Computed values

Task: estimate the PBEsol result for a Ge-for-Si substitution (Ge_Si) in CrB-type CaSi (1 out of 16).
Answer: density of electronic states g(E) within roughly 0.4 eV on either side of the Fermi level 0.425 states/eV per atom

Task: estimate the r2SCAN result for rhombohedral ordered Ba0.5Sr0.5TiO3 [R3m].
Answer: calculated band gap Eg 2.5 eV
As measured, Ba0.5Sr0.5TiO3 (alloy, Pm-3m) has an optical gap of 3.05 eV (film, spin-coated at 5500 rpm on Si(100), annealed 850 C, reflectance Tauc plot).

Q: What does PBEsol give for a (010)-oriented monoclinic NbO5V surface [Cm] (slab thickness = 7.4 Å)?
A: The calculated band gap Eg is 1.9 eV.

Q: What does r²SCAN+rVV10 give for a P-for-Ge substitution (P_Ge) in cubic C3GeSi4 [P-43m] (1 out of 4)?
A: The density of electronic states g(E) within roughly 0.4 eV on either side of the Fermi level is 0.042 states/eV per atom.

Q: What does r2SCAN give for monoclinic AlIn6 [C2/m] (remark: doubtful: it relaxed to a cell whose proportions differ from the given one's by over 8%)?
A: The E_f is 0.1 eV/atom.

Q: What does PBE give for the (100) surface of Cu3Al4 [C2/m] (4.4 Å film)?
A: The vacuum work function is 4.3 eV.

Q: What does PBE give for a Hg-for-In substitution (Hg_In) in chalcopyrite CuInTe2 (1 out of 8)?
A: The lattice parameter a is 6.274 Å, the cell length c is 12.67 Å, the average distance from the dopant site to its 4 nearest neighbors is 2.865 Å and the relative change in volume per atom is -0.455 %.

Task: estimate the PBEsol result for an O-for-N substitution (O_N) (next to 1 Ge and 3 Zn) in trigonal GeN2Zn [P3m1] (1 out of 18) (remark: doubtful: it includes the strain energy of another functional's geometry).
Answer: substitution energy -2.5 eV